| compound | symmetry | system | method | result |
|---|---|---|---|---|
| SnSe (dopant: Na, doping density: 10^18.8/cm³, growth: 500 °C at anion share 1) | - | - | VASP (PBEsol) | base-10 logarithm of the hole concentration per cm³ 20.11; acceptor transition level relative to the VBM 0.00147 eV; log10 of the compensating charge concentration in cm⁻³ 13.49; chemical-potential supersaturation -0.444 eV |
| SmIr4B4 | P42/n | - | r2SCAN | V/N 12.8 Å³/atom |
| Th2CN | R-3m | (10-17) surface | PBE | work function φ 2.25 eV |
| CO2 | Pa-3 | - | r2SCAN | calculated E_gap 7.52 eV |
| Mg2Sn | P-62m | - | r2SCAN | magnetic moment per atom 0.00 μB per atom |
| Si(BO3)Cl | P21 | - | r2SCAN+rVV10 | calculated E_gap 6.68 eV |
| c-BN:C ([C] = 10^17.1 cm⁻³, growth at 1000 °C and anion share 0.1) | - | - | VASP (PBEsol with hybrid band edges) | acceptor transition level relative to the VBM 1.24 eV |
| BaSbO2I | Cmcm | - | r2SCAN+rVV10 | ΔHf -2.11 eV/atom |